First-principles data

Q: What does rev-vdW-DF2 give for monolayer AlS (GaSe type) on monolayer PtS2, parallel-stacked, AbC AbbA (site order bottom to top, uppercase = anion, coherently strained layers) (remark: not checked against measurements)?
A: The valence band maximum relative to the vacuum above is -5.997 eV and the conduction band minimum relative to the vacuum above is -4.513 eV.

Task: estimate the r²SCAN with a full core hole result for an O atom (neighbours Ga at 1.85 Å (which has 4 O), Zn at 2.04 Å (4 O), In at 2.11 Å (5 O), Zn at 2.26 Å (4 O); 3.52 Å from the defect) at an O vacancy (charge +2; the missing O was bonded to 1 In, 1 Ga and 1 Zn; nearest metals Ga at 1.8 Å, Zn at 2.1 Å, In at 2.4 Å, Zn at 3.3 Å and In at 3.4 Å) in amorphous 5:1:3 indium-gallium-zinc oxide (remark: such values missed their lab check; a learned potential made the glass).
Answer: shift of the onset of the O K-edge absorption (relative to the same atom without the defect) 0.56 eV and shift of the centroid of the O K-edge absorption (relative to the same atom without the defect) -0.45 eV

Task: estimate the LDA on r²SCAN+rVV10 geometries result for an unsupported (111) nanosheet comprising 5 cationic layers of c-ZrO2 (Fm-3m) (1 HF adsorbed on each surface per 45 Å² cell) (remark: not checked against measurements).
Answer: energy of the crystal that it was cut from relative to the bulk monoclinic (P21/c) phase 94.9 meV per cation

Task: estimate the DFT-PBEsol result for perovskite BaTiO3 with 1 Ba replaced by Y and 1 Ti by Al in a supercell of 8 formula units (single quasirandom atomic arrangement, relaxed to σij = 0) (remark: not checked against measurements).
Answer: energy relative to 0.875 perovskite BaTiO3 + 0.125 perovskite YAlO3 177.8 meV per formula unit

Task: estimate the HSE06-D3(BJ)//r²SCAN+rVV10 result for the reaction H2(g) + Cl* → H* + HCl(g) (exchange with a surface group; the molecule's H atom bonds to the surface group's Cl atom, and the rest of the molecule stays on the surface) at a surface Ga atom on otherwise clean GaP(110) (a neighbouring P bears H, 1.25 nm² cell) (remark: not checked against measurements; includes a rearrangement of the surface; that state lies past the path's highest saddle).
Answer: adsorption energy before reaction (negative if bound) -0.17 eV

Task: estimate the HSE06 ΔSCF on r²SCAN geometries result for a Zn atom (neighbours O at 1.92, 1.97, 1.97 and 2.04 Å; nearest metal Zn at 2.67 Å; 3.81 Å from the defect) at interstitial H (charge +1; as a hydroxyl; nearest metals Ga at 2.4 Å, In at 2.6 Å, Zn at 2.9 Å, In at 3.1 Å and In at 3.2 Å) in amorphous 5:1:6 indium-gallium-zinc oxide (remark: not checked against measurements; a learned potential made the glass; without the cell's charged background, about 0.2 eV higher per unit of positive charge).
Answer: core-level Zn 2p binding-energy shift (relative to its element's mean in the defect-free film) 0.07 eV

Task: estimate the optB88-vdW on rev-vdW-DF2 geometries result for an ordered monolayer of the phosphonic acid C8H19O3P (R-PO(OH)2 → RPO3H* + ½ H2, R = octyl) on adsorbate-free ZrN(100) (surface density 3.18 molecules per nm², 1 in each cell) (remark: not checked against measurements).
Answer: reaction energy per molecule (from the uncoated surface and the gas, negative if favourable) -4.93 eV

Q: What does rev-vdW-DF2 give for R-stacked bilayer WS2 sliding from the AbA BcB to the AbA CaC configuration (layers pressed together at 4 GPa, registry given from bottom to top, anions as capital letters) (remark: not checked against measurements; this method probably binds layers somewhat too strongly)?
A: The sliding barrier is 38.14 meV per unit cell and the sliding barrier per area is 4.382 meV/Å².

Task: estimate the ωB97M-V//ωB97X-D3(BJ) result for the gas-phase reaction Mo(N(CH3)2)4 + cyclo[OSiH2OSiH2] → Mo(OSiH2OSiH2N(CH3)2)(N(CH3)2)3 (second reactant: a molecular model of a siloxane ring of two Si; surface modeled: silica).
Answer: Eckart tunneling factor at the highest transition state (100 °C) 1, Eckart tunneling factor at the highest transition state (200 °C) 1, Eckart tunneling factor at the highest transition state (300 °C) 1 and Eckart tunneling factor at the highest transition state (400 °C) 1

Q: What does binary-encounter-Bethe (BEB) theory on G0W0 levels//ωB97X-D3(BJ) give for gaseous InCl2(StBu) (name: (tert-butanethiolato)dichloroindium) (remark: not checked against measurements)?
A: The total electron-impact ionization cross section at 70 eV is 25.9 Å², the total electron-impact ionization cross section at 100 eV is 25.0 Å², the total electron-impact ionization cross section at 200 eV is 19.6 Å², the total electron-impact ionization cross section at 500 eV is 11.5 Å² and the total electron-impact ionization cross section at 1000 eV is 6.97 Å².

Q: What does DFT-PBEsol give for Ti interface diffusion at the Mo(110) ∥ β-Si3N4(0001) CSL interface (15:2 lattice match, 19.5° rotation, strains of 3.6% and 1.5% in Si3N4) (remark: the same calculation in r2SCAN missed its lab check; an idealized interface)?
A: The migration barrier of the pair of substitutional Ti and a vacancy on Mo sites (along [-111]) is 3.03 eV, the migration barrier of the pair of substitutional Ti and a vacancy on Mo sites (along [1-12]) is 3.03 eV, the migration barrier of the Ti interstitial or interstitialcy (along [-111]) is 3.93 eV and the migration barrier of the Ti interstitial or interstitialcy (along [1-12]) is 3.75 eV.

Task: estimate the r²SCAN+rVV10 result for an unsupported 6-cation-layer Hf0.5Zr0.5O2 (110) slab cleaved from the tetragonal P42/nmc phase (2 NH3 adsorbed on each side of the slab per 26 Å² cell, Hf and Zr on alternating planes, indexed to a 3.6 × 3.6 × 5.2 Å bulk cell) (remark: not checked against measurements; the bare film is only metastable; it may have no barrier to the lower form; sensitive to the arrangement of H; only metastable).
Answer: change in ionisation energy from the bare film (from the bulk band edge, mean of both faces) -2.60 eV